Simulation summary

| Compound | Functional | Remark | ΔEr (each adsorbed species calculated separately) [eV] |
|---|---|---|---|
| NH(a) + O(a) → OH(a) + N(a) on Mo(111) | optB88-vdW//rev-vdW-DF2 | not checked against measurements | 0.23 |